Calculated properties

reaction IrCp(CO)2* → Ir(CO)2* + (Cp)* on Ir(111) precovered with 5.6 NH per nm², slab area 1.61 × 10⁻¹⁴ cm² per cell; harmonic transition-state theory on rev-vdW-DF2 (remark: this method missed its lab check on clean surfaces' barriers; the layer has a lower arrangement that the search missed; the barrier may be too high, as the path starts above the reactants' lowest state; counts from the reactant's rearranged layer; the top may be too high, as its layer is in a higher form than the reactant's; the search may have missed a lower arrangement of the layer; no saddle was found on the path; may be too fast, as any rise to the separated fragments isn't counted); log10 of the unblocked reaction probability per gas-surface encounter at 300 °C (no blocking by the layer) -5.4
surface reaction HCOOH(ads) → CHOH(ads) + O(ads) on Mo(110) precovered with 2.3 ethylcyclopentadienyl groups per nm², slab area 1.75 × 10⁻¹⁴ cm² per cell; harmonic transition-state theory on RPBE//rev-vdW-DF2 (remark: any barrier to entering the layer is left out); log10 of the unblocked reaction probability per gas-surface encounter at 300 °C (no blocking by the layer) -6.9